Calculated properties

Calculations on ordered Hf₁.₅Ti₀.₅CN in Pmm2 with DFT-PBEsol yield a formation energy of -1.46 eV/atom.